First-principles data

Calculations on a neutral Pt-on-Ru antisite in RuCo2PtAl4 [Cmmm] (32-atom cell, from the pure elements) with PBEsol yield a formation energy of -0.28 eV.
Calculations on H substituting for F in SrPO3F [P21/c] (1 in 4) with SevenNet-0 (machine-learned potential) yield a substitution energy of 3.43 eV.
Calculations on SrRuAlO6 [P312] with r²SCAN yield a bulk modulus of 102 GPa.
Calculations on a 2D form of MgCd2Cl6 [C2/m] (1 monolayer) with HSE06+D3 yield an ionization energy of 8.91 eV.
With PBEsol, we obtain for the (100) face of InGaAl3P5 [Imm2] (thickness t = 3.9 Å) an ionization energy of 5.61 eV.
With PBEsol, we obtain for the (110) face of SrCa4Mg [P4/mmm] (thickness t = 8.5 Å) a density of states within about 0.2 eV of the Fermi level of 1.260 states/eV per atom.
Calculations on the (001) surface of Cu2RhSe4 [P2/m] (11.4 Å film) with HSE06 (remark: doubtful: it includes the strain energy of another functional's geometry) yield a surface energy of 0.40 J/m2.
Calculations on the (0001) face of FeCuO3 [R-3] (thickness t = 9.1 Å) with r²SCAN+rVV10 (remark: not the ground state) yield a largest spin moment on one atom of 1.974 μB.